Calculations on CdCa₂H₆ (space group Fm3̄m, cubic) with PET-OMAD-S (machine-learned potential) (remark: without LO-TO splitting) yield a maximum zone-center phonon frequency (no LO-TO splitting) of 1327 cm-1.